Computed values

* orthorhombic intermetallic BaRhCuSn2 (space group #22): r2SCAN+SOC density of states N(E) averaged over approximately EF ± 0.4 eV 0.646 states/eV per atom
* orthorhombic CdHg2SSe2 (space group #36): HSE06 theoretical band gap Eg 0.65 eV